r2SCAN meta-GGA gives chalcopyrite MgSiAs2 (remark: without LO-TO splitting) a highest zone-center phonon of 393 cm-1.
DFT (PBEsol) predicts that Ba3Cu2O5 [No. 71] has a lowest optical phonon at the zone centre (negative if imaginary) of 69.35 cm⁻¹.
r2SCAN meta-GGA predicts that LaGe5 [No. 71] (ε_biax = +2.25% in the (100) plane, all other strains zero) has a mean distance to the nearest neighbour of 2.722 Å, a shortest distance from La to its first shell of neighbours of 3.237 Å and a longest distance from La to its first shell of neighbours of 3.592 Å.
HSE06 hybrid DFT gives TaCu [No. 65] (using the TaAl cell parameters) a density of states within about 0.2 eV of the Fermi level of 0.734 states/eV per atom and a mean Fermi velocity of 5.712 10⁵ m/s.
r2SCAN meta-GGA predicts that Cs2NaTa3O9 [No. 164] has a volume of 13.4 Å³/atom.
SevenNet-0 (machine-learned potential) gives GaPOS3 [No. 1] a shear modulus (Hill average) of 13.01 GPa, a Young's modulus (Hill average) of 32.62 GPa, a Poisson's ratio (Hill average) of 0.253, a longitudinal speed of sound in a polycrystal of 3.804 km/s, a transverse speed of sound in a polycrystal of 2.186 km/s and an elastic Debye temperature of 259.4 K.
DFT (PBEsol) gives MgCd2Zn3S6 [No. 156] a bulk modulus of 67 GPa.
AM05 predicts that Nb3Mo5 [Amm2] has a volume of 16.0 Å³/atom.
SevenNet-l3i5 (machine-learned potential) gives Pb4GeS4Se [No. 160] a formation energy of -0.47 eV/atom.
DFT (PBEsol) predicts that SnPb2ZnSeTe3 [No. 6] has a bulk modulus of 33 GPa.
DFT-LDA gives Cu4Si [I4/m] a density of states within about 0.2 eV of the Fermi level of 0.245 states/eV per atom, a shear modulus (Hill average) of 65.33 GPa, a Young's modulus (Hill average) of 175.9 GPa, an elastic constant C11 of 267.9 GPa, an elastic constant C12 of 154.6 GPa and an elastic constant C13 of 158.6 GPa.
r2SCAN meta-GGA gives Mo2CGe [No. 160] (using the V2CGe cell parameters) a density of states within about 0.2 eV of the Fermi level of 0.510 states/eV per atom, a mean Fermi velocity of 5.241 10⁵ m/s, a Drude plasma energy (mean over directions) of 6.144 eV, a Drude plasma energy (in the basal plane) of 6.362 eV, a Drude plasma energy (along c) of 5.685 eV and a resistivity times mean free path, ρλ (mean over directions) of 7.961 10⁻¹⁶ Ω m².
DFT (PBEsol) gives Na2GeN2 [I4/mmm] (-1.5% biaxial strain in the (100) plane) (remark: without LO-TO splitting) a highest zone-center phonon of 972 cm-1.
DFT (PBEsol) predicts that NbRuPdCu [No. 47] has a Poisson's ratio (Hill average) of 0.311, a longitudinal speed of sound in a polycrystal of 5.851 km/s, a transverse speed of sound in a polycrystal of 3.063 km/s and an elastic Debye temperature of 423.1 K.
r2SCAN meta-GGA gives Al6P5As [No. 156] (remark: without LO-TO splitting) a highest zone-center phonon of 484 cm-1.
optB88-vdW gives NbMo2Se2Te4 [No. 156] (-3% isotropic strain within the (0001) plane) a density of states within about 0.2 eV of the Fermi level of 0.442 states/eV per atom.
DFT-LDA predicts that WMo2 [Cmmm] has a density of states within about 0.2 eV of the Fermi level of 0.568 states/eV per atom.
SCAN+rVV10 gives Ga5P2As2Sb [No. 160] a formation energy of -0.30 eV/atom.
EV93 predicts that WVSiGe3 [No. 38] has a density of states within about 0.2 eV of the Fermi level of 0.356 states/eV per atom.
DFT-LDA predicts that TiCoAl [No. 107] has a calculated band gap of 0.00 eV.
optB88-vdW predicts that In4P2AsSb [No. 156] has a formation energy of -0.14 eV/atom.
DFT (PBEsol) gives CsO4Br [F-43m] a mean electronic relative permittivity of 2.377, a long-wavelength refractive index (mean over directions) of 1.542, a birefringence (extraordinary less ordinary index) of 0.000 and a lowest optical phonon at the zone centre (negative if imaginary) of -46.70 cm⁻¹.
PET-MAD-S 1.6 (machine-learned potential) predicts that SrLiZn2Ga [No. 44] (remark: without LO-TO splitting) has a highest zone-center phonon of 358 cm-1.
r2SCAN meta-GGA predicts that Ag2ZnI4 [No. 111] (remark: without LO-TO splitting) has a highest zone-center phonon of 171 cm-1.
DFT (PBEsol) predicts that ordered Ge0.9Si0.1 [No. 82] has a volume of 22.5 Å³/atom.
r2SCAN meta-GGA predicts that MgZn2STe2 [No. 44] has a volume of 26.7 Å³/atom.
r²SCAN+rVV10 gives MoGeO2 [No. 12] (remark: doubtful) a density of states within about 0.4 eV of the Fermi level of 0.345 states/eV per atom.
HSE06+D3 gives Hf3S5Te [No. 146] a volume of 24.5 Å³/atom.
PET-OMat-S (machine-learned potential) gives Cd2Zn3Se3Te2 [No. 160] (+1% isotropic strain within the (11-20) plane) an energy relative to the unstrained cell of 1.411 meV/atom and a mean in-plane stress, positive in tension of 0.796 GPa.
MN15-L gives Tl3H2Br [No. 71] (under 1.5 GPa pressure) a density of states within about 0.2 eV of the Fermi level of 0.230 states/eV per atom.
HISS predicts that HfTa2 [No. 189] has a calculated band gap of 0.00 eV.
GW (G0W0 from HSE06) predicts that Na2TiTeO6 [No. 146] has a calculated band gap of 5.57 eV.